Calculated properties

Mn$_2$FeB$_2$ (Cmmm, #65)
functional: r2SCAN
ρλ along the worst axis: 13.4 ×10⁻¹⁶ Ω m²
transport spin polarization P$_t$: 20 %

TiV$_4$Mn (C2/m, #12)
functional: r2SCAN
ρλ along the worst axis: 14.3 ×10⁻¹⁶ Ω m²

Pd$_6$AuZn$_2$ (P4$_2$/mnm, #136)
functional: r2SCAN
ρλ along the worst axis: 24.1 ×10⁻¹⁶ Ω m²

BaCu$_2$Al$_9$ (I4$_1$/amd, #141)
functional: r2SCAN
ρλ along the worst axis: 20.5 ×10⁻¹⁶ Ω m²

La$_2$Mg (I4/mmm, #139)
functional: r2SCAN
ρλ along the worst axis: 21.9 ×10⁻¹⁶ Ω m²
transport spin polarization P$_t$: 22 %

Ba$_2$Pt$_6$GeSi (C2/m, #12)
functional: r2SCAN
ρλ along the worst axis: 37.6 ×10⁻¹⁶ Ω m²

Sr11Au4In9 (Cmmm)
functional: r2SCAN
ρλ along the worst axis: 75.0 ×10⁻¹⁶ Ω m²

ScNi$_4$Cu$_8$ (I4/mmm, #139)
functional: r2SCAN
ρλ along the worst axis: 13.4 ×10⁻¹⁶ Ω m²